When Nb on Hf's site next to Si on Hf's site in monoclinic HfO2 (P21/c) (charge -2, spin 1/2, about C1 symmetry, nucleus: Si with 3 O at 1.65 to 1.70 Å, part of the defect, 3.71 Å from the atom with the most spin) is calculated with DFT-HSE06 (remark: may be spin-contaminated; the isotropic part lacks core polarization), the isotropic hyperfine constant a(²⁹Si) is 1674 MHz and the A$_{dip}$(²⁹Si) (A∥ = A$_{iso}$ + 2A_dip) is 60.4 MHz.

When the band of the Mo-O stretch of O bonded to Mo and W (mixed with the W-O stretch of O bonded to Mo and W; one mode per cell) at the reacting site before the step MoO2Cl* → MoO2* + Cl* (earlier: MoO2Cl2 dissociates at its bond to Cl) on adsorbate-free W(110) (1.1 nm² cell) is calculated with r2SCAN+rVV10 (remark: such values missed their lab check in r2SCAN+rVV10; other bonds also changed, which the equation doesn't show), the vibrational frequency in the harmonic approximation is 650 cm^-1.